Computed values

compound  symmetry  case  theory  remark  result
CdI2-type FeBr2  P-3m1  nanosheet, 5 monolayers  DFT-LDA  -  DOS near EF (about ±0.2 eV) 0.872 states/eV per atom; spin polarization near the Fermi level -99.98 %; maximum local spin moment 3.411 μ_B
Mn-Zn compound MnZn  Pm-3m  (110) surface plane, slab thickness = 4.2 Å  GGA-PBEsol  -  γ_surf 1.82 J m-2
ordered Mg0.5Zn0.5O(11-20) slab  R3m  slab thickness = 9.8 Å  GGA-PBEsol  doubtful: it includes the strain energy of another functional's geometry  γ_surf 1.39 J m-2
Pt-Pd-Ni compound PtPdNi2  Pmmm  (110) surface plane, slab thickness = 6.5 Å  DFT-LDA  doubtful: it includes the strain energy of another functional's geometry  γ_surf 2.18 J m-2